ScIn2Al3Mg3O12 (Cm) by LAK (remark: doubtful: it includes the strain energy of another functional's geometry) => InAlMgO$_{4}$–ScAlMgO$_{4}$ mixing energy (R3m endmembers as reference) 9.261 meV atom⁻¹